Calculated properties

La2CuAuGa4 (Amm2, no. 38) was studied in r²SCAN+rVV10, where its bulk modulus B equals 89 GPa.

Within DFT-r2SCAN, LuNiAs (P63/mmc, no. 194) is found to have an average volume per atom of 17.1 Å3/atom.

Mg2Hf5O12 (P-1) was studied in DFT-PBE, where its net magnetic moment μ equals 0.00 Bohr magnetons per atom.

Within DFT-PBEsol, La6Ru3I2 (P-3m1, no. 164) is found to have a net magnetic moment μ of 0.00 Bohr magnetons per atom.

Within DFT-r2SCAN, MgMnNiGa (F-43m, no. 216) is found to have a ΔEf of -0.19 eV per atom.

Within DFT-HSE06, Y2Se3 (C2/m) is found to have a calculated band gap of 2.06 eV.

ordered ZrI0.5Br1.5 (R3, no. 146) was studied in r²SCAN+rVV10, where its ΔEf equals -1.32 eV per atom.

Sc2BeC2 (I4/mmm, no. 139) was studied in r²SCAN+rVV10, where its net magnetic moment μ equals 0.00 Bohr magnetons per atom.

Within DFT-PBE, Sr3Fe2O5Cl2 (I4/mmm, no. 139) is found to have a net magnetic moment μ of 0.83 Bohr magnetons per atom.

Within DFT-r2SCAN, Na3AsF6 (C2/m) is found to have an average volume per atom of 14.3 Å3/atom.

Within r²SCAN+U, Al3CrO6 (R3) is found to have a modulus of elasticity in shear of 152.2 GPa and an elastic modulus of 379 GPa.

CaMgAg (Pnma, no. 62) was studied in DFT-PBE, where its modulus of elasticity in shear equals 17 GPa and its elastic modulus equals 44 GPa.